Simulation summary

| Crystal | Functional | Remark | Thermochemical onset at 0 K [eV] |
|---|---|---|---|
| ion-pair process e⁻ + TeCl(NiPr2)(g) → TeCl⁻(g) + NiPr2⁺(g, rearranged) + e⁻ | ωB97M-V//ωB97X-D3(BJ) | not checked against measurements | 4.25 |